Formula	Symmetry	System	Functional	Remark	Result
AlH3 (aluminium hydride)	R-3c	uniaxially strained by +1% along [0001]	DFT (PBE)	-	E(ε) − E(0) 0.231 meV per atom; applied uniaxial stress (σ > 0 for tension) 1.048 GPa
Hf2SiN4	Fd-3m	in the Ge2SiN4 lattice	DFT (PBEsol)	-	compression modulus 524 GPa
YAlN2	P4/mmm	-	MACE-MPA-0 (machine-learned potential)	-	volume per atom 12.3 Å^3/atom
Cr3CoS4Br4	-	isolated sheet	DFT (r2SCAN)	-	VBM depth below vacuum 6.27 eV
CsTlBrF2	Imm2	uniaxially strained by +1% along [001]	DFT (PBE)	-	maximum distance from F to its first-shell neighbors 2.251 Å; average transverse strain -0.295 %
Ga5AlP6	C222	biaxially strained by +2.4% in the (001) plane	GLLB-SC	-	hole effective mass mh* harmonically averaged over directions 0.269 mₑ
Zn8Se7Te	R3m	uniaxially strained by +1.5% along [0001]	DFT (PBEsol)	doubtful: the gap is so narrow that the bands may be inverted	hole effective mass mh* harmonically averaged over directions 0.254 mₑ
Sn5C3	P-43m	-	DFT-LDA	-	enthalpy of formation 1.02 eV atom⁻¹